Computed values

amorphous In-Ga-Zn oxide (In:Ga:Zn = 5:1:6), In atom (bonded to 5 O and 1 H; to 5 O without the defect; 2.23 Å from the defect) at an O vacancy holding two H (charge 0; as two H on metals; the missing O was bonded to 1 In and 3 Zn; nearest metals Zn at 1.9 Å, Zn at 1.9 Å, In at 2.1 Å, Zn at 2.2 Å and In at 3.6 Å) by HSE06 on r2SCAN geometries (remark: such values missed their lab check, which had only other elements; a learned potential made the glass) => indium-115 quadrupolar coupling C_Q 168 MHz
the gas-phase ligand exchange WO2Cl2 + BH3 → WH(O)2Cl + BH2Cl by ωB97X-D3(BJ) => new W–H bond length in the first product 1.72 angstrom, Mayer bond order of the new W-H bond in the first product 0.97, partial atomic charge (Hirshfeld) on W in product 1 0.77 e
the aqueous cleavage of the Si-N bond of Si(NH2)F2-NH2 (a cluster model of silicon nitride) by HF with H3O⁺, 3 further explicit waters, etchant at 1 mol/L, its parts already together, associative path by ωB97M-V/SMD//B3LYP-D4 (remark: this method missed its lab check; the change with temperature is unreliable; ωB97M-V's Si-N barriers are far below those from measured etch rates) => free energy of activation ΔG_act (80 °C, max. rise from reactants or any prior minimum) 76.6 kJ/mol, base-10 logarithm of the per-bond Eyring rate in s⁻¹ at 80 °C and a pre-associated etchant concentration of 1 mol L⁻¹ 1.5
corundum (alumina), substitutional P impurity at the Al site, BTE-RTA, T = 300 K, off-centre P with q = -2, n_def = 1 × 10^20 cm^-3, phonon–electron scattering omitted by PBEsol (partly with r2SCAN force constants) + T-matrix and Boltzmann transport (remark: the same calculation in r2SCAN missed its lab check on dopants that give free carriers; the defect's scattering is probably a little low) => ν at 50% cumulative κL 3.8 THz, Λph at 50% cumulative κph 47 nm
amorphous In-Ga-Zn-O (In:Ga:Zn = 1:3:6), O atom (bonded to 1 In and 3 Zn; 3.13 Å from the defect) at an O vacancy holding one H (charge -1; as H on metal; the missing O was bonded to 1 Ga and 3 Zn; nearest metals Ga at 1.8 Å, Zn at 1.9 Å, Zn at 2.2 Å, Zn at 2.6 Å and Zn at 3.3 Å) by LAK on r2SCAN geometries (remark: such values missed their lab check; a learned potential made the glass; metals trap two of the electrons, and in HSE06 such forms are almost never as stable as charge +1) => ¹⁷O quadrupolar coupling constant C_Q -2.19 MHz
titanium disilicide (space group Fddd, no. 70), randomly distributed N interstitials, 6.2 for every 100 atomic sites of the perfect crystal by LDA on PBEsol geometries => density of states at the Fermi level 0.38 states/(eV atom)
dissociation step Mo(NH₃)Cl₂(ad) → MoCl₂(ad) + NH₃(ad) on β-Mo₂N(001) with mixed Mo/N termination by harmonic transition-state theory on optB88-vdW//rev-vdW-DF2 (remark: the same calculation in rev-vdW-DF2 missed its lab check on barriers; the program warned about an electronic state) => log10 kb (s⁻¹ per site, unit coverages) at 300 °C 6.0
InGaZnO₄ in the amorphous state, Zn atom (bonded to 4 O; 3.24 Å from the defect) at interstitial H (charge -1; as a hydroxyl; nearest metals Zn at 2.4 Å, Zn at 2.4 Å, Zn at 2.5 Å, In at 2.7 Å and Ga at 2.8 Å) by r2SCAN (remark: not checked against measurements; a learned potential made the glass; metals trap two of the electrons, and in HSE06 such forms are almost never as stable as charge +1; includes a lasting rearrangement of the glass; without the cell's charged background, about 0.2 eV higher per unit of positive charge; with the core hole its sign may differ) => initial-state ΔBE(Zn 1s) vs. the Zn mean in the defect-free film -0.19 eV, defect-induced initial-state shift in the Zn 1s binding energy of the same atom 0.24 eV
amorphous indium gallium oxide with an atomic In:Ga ratio of 3:1, In atom (bonded to 6 O; 3.82 Å from the defect) at an O vacancy (charge +2; the missing O was bonded to 1 In and 2 Ga; nearest metals Ga at 2.0 Å, Ga at 2.1 Å, In at 2.2 Å, Ga at 3.2 Å and In at 3.2 Å) by r2SCAN (remark: such values missed their lab check, which had only other elements; a learned potential made the glass) => indium-115 quadrupolar coupling C_Q 224 MHz, ηQ 0.54
the gas-phase insertion SnCl4 + SiF2 → Sn(SiClF2)Cl3 by transition-state theory with Eckart tunneling on CCSD(T)//ωB97X-D3(BJ) (remark: the same calculation in ωB97M-V missed its lab check on rates; may be far slower at low pressure; its basis overbinds saddles with such heavy atoms, so the barrier is probably too low) => base-10 logarithm of the limiting high-pressure rate constant k∞ in cm³ molecule⁻¹ s⁻¹ at 100 °C -16.6, base-10 logarithm of the limiting high-pressure rate constant k∞ in cm³ molecule⁻¹ s⁻¹ at 200 °C -16.1, base-10 logarithm of the limiting high-pressure rate constant k∞ in cm³ molecule⁻¹ s⁻¹ at 300 °C -15.7, base-10 logarithm of the limiting high-pressure rate constant k∞ in cm³ molecule⁻¹ s⁻¹ at 400 °C -15.5
gaseous Ru(SiH3)2(CH3)Cp(CO) by ωB97X-D3(BJ) => net dipole moment 4.12 D
antipolar Pbca-HfO₂ with 3.12% of the host cations replaced by calcium and 1.56% of the oxygen sites left vacant to compensate, Hf₃₁CaO₆₃ SQS supercell, one configuration, matched to the polar phase's (001) plane at 0% biaxial strain, own lowest-energy orientation by HSE06 on r2SCAN+rVV10 geometries (remark: not checked against measurements) => energy relative to the polar orthorhombic Pca2_1 film -13.0 meV per formula unit
reaction of H₃O⁺(aq) with the GaAs model cluster Ga(OH)₂(H₂O)-AsH₂ that hydrolyzes the Ga–As bond, 6 additional explicit water molecules, 1 M etchant, hydrolysis by PBE0-D3(BJ)/SMD//B3LYP-D4 (remark: this method missed its lab check; in ωB97M-V/SMD it lies below a neighboring minimum, so is no barrier from that side; includes the metal's uptake of water; the metal may hold too few waters) => ΔG of TS2 vs. separated reactants (Ga–As cleavage, 25 °C) 0.9 kJ/mol
an isolated pair of neutral C and Mn atoms, lowest electronic state found, spin-unrestricted by scalar-relativistic r2SCAN => net unpaired electron count at an internuclear distance of 0.1 Å 1, net unpaired electron count at an internuclear distance of 0.125 Å 1, net unpaired electron count at an internuclear distance of 0.15 Å 1, net unpaired electron count at an internuclear distance of 0.2 Å 1, net unpaired electron count at an internuclear distance of 0.25 Å 1, net unpaired electron count at an internuclear distance of 0.3 Å 1
gas-phase reaction HN(CH3)2 + Si(O)(OSiH3)2 → Si(OH)(OSiH3)2(N(CH3)2), second reactant: a molecular model of a silanone, which is an Si=O; surface modeled: silica by ωB97X-D3(BJ) => H···N distance for the cleaved bond in the product 2.97 angstrom, MBO of the broken H–N bond in the product 0.00, newly formed H–O bond distance in the product 0.96 angstrom, Mayer bond order of the new H-O bond in the product 0.93, newly formed Si–N bond distance in the product 1.69 angstrom, Mayer bond order of the new Si-N bond in the product 1.22
amorphous indium zinc oxide with an atomic In:Zn ratio of 1:1, O atom (bonded to 2 In and 2 Zn at 1.97 to 2.23 Å), defect-free quenched configuration #3 by r2SCAN (remark: such values missed their lab check; a learned potential made the glass) => ¹⁷O quadrupolar coupling constant C_Q -1.83 MHz, ηQ 0.25
Ca-Hf co-doped wurtzite AlN with 8.33% Ca and 8.33% Hf on the cation sites, (0001) thin film under +3% biaxial strain, one quasirandom Al₄₀Ca₄Hf₄N₄₈ supercell by PBEsol (remark: not checked against measurements) => a lattice parameter 3.307 angstrom, lattice constant c 4.899 angstrom
beta-ditantalum hydride (space group C222, no. 21), r2SCAN-optimized geometry with lattice parameters a < b < c by PBEsol + Boltzmann transport with a constant mean free path (remark: not checked against measurements) => orbital MR (B ⊥ I, Bλ = 100 T nm, three-axis average) 0.48 %, orbital MR (B ⊥ I, Bλ = 1000 T nm, three-axis average) 18 %, orbital LMR at B × MFP = 100 T nm (mean of three axes) 0.17 %, orbital LMR at B × MFP = 1000 T nm (mean of three axes) 7.3 %
H₂S on an otherwise clean Ru(10-10) surface, undissociated, 1.09 molecules/nm² by r2SCAN+rVV10 (remark: at best metastable, as a reacted form is lower in r2SCAN+rVV10) => shortest bond from adsorbate S to surface Ru 2.32 angstrom, maximum change in S–H bond length upon adsorption 0.019 angstrom
bare CoSi2(111), ending in a Si-Co-Si trilayer, F atom (in F4Mo; bonded to Mo, and to Si of the surface) of reacted MoF6 (split into F4Mo (on Co and Si) and 2 × F (on Si)), coverage 0.91 per nm² by r2SCAN+rVV10 (remark: other products may be lower) => interatomic distance between bonded F and Mo atoms 2.19 angstrom, distance from adsorbate F to the bonded surface Si atom 1.71 angstrom, height above the topmost non-hydrogen atom of the adsorbate-free surface 1.7 angstrom
aluminum nitride (space group P6₃mc, no. 186), ordered Cd-for-Al substitution (1 per 8 Al sites), B4 parent lattice, cell formula Al₇CdN₈, cell symmetry P3m1, total charge 0, tensile axis [0001], uniaxial stress conditions by PBEsol => true tensile stress at 1% strain 2.44 GPa, true tensile stress at 2.5% strain 6.14 GPa, true tensile stress at 5% strain 13.1 GPa, true tensile stress at 7.5% strain 20.5 GPa, true tensile stress at 10% strain 27.2 GPa, true tensile stress at 12.5% strain 32.3 GPa
amorphous SiO2 with 4.1 OH per nm², full inhibitor layer of pyridine (bound by pyridine → pyridine*), 1.45 nm² cell, 2.1 molecules per nm² by transition-state theory on HSE06-D3(BJ)//r2SCAN+rVV10 (remark: r2SCAN+rVV10 missed its lab check on layers' densities and losses; one more molecule would fit; one patch of a glass that a learned potential made; the slab has a lower form; this layer may not form) => log10[k_des,mol (s⁻¹)] at 150 °C 8.3, log10[k_des,mol (s⁻¹)] at 250 °C 9.9, log10[k_des,mol (s⁻¹)] at 350 °C 11.0, log10[k_des,mol (s⁻¹)] at 450 °C 11.8
amorphous HfO₂ surface with an OH density of 6.7 nm⁻², reaction O-H* + HfCp2Me2 → O-Hf(C5H5)Me2* + CpH (HfCp2Me2 = bis(cyclopentadienyl)dimethylhafnium) at a full inhibitor layer of (dimethylamino)trimethylsilane (bound by SiMe3(NMe2) + H* → SiC3H9* + C2H7N; 2.5 per nm²), 1.19 nm² supercell by optB88-vdW//r2SCAN+rVV10 (remark: not checked against measurements; from a constrained structure, not a true saddle; one patch of a glass that a learned potential made) => transition-state level, with the zero of energy at the separated reactants 1.22 eV, ETS − EIS, with the adsorbed state as initial state (IS) 2.24 eV, change in transition-state energy on inhibition, inhibited minus uninhibited, most favourable site on each surface 1.31 eV
gaseous AsHI, name: hydridoiodoarsenic by ωB97M-V without VV10//ωB97X-D3(BJ) => net dipole moment 1.17 D